First-principles data

LDA run on CuRb3I2 (Immm, #71) finished: mean atomic volume = 43.3 Å³/atom
GFN1-xTB (tight binding) run on Be4SeTe3 (P-4m2, #115) finished: mean atomic volume = 20.4 Å³/atom
PBEsol run on Pb5S2Se3 (I4/mmm, #139), +3% equibiaxial strain in (001) finished: mean atomic volume = 28.9 Å³/atom
LDA run on LaPt3Ga4 (P4/mmm) finished: mean atomic volume = 18.2 Å³/atom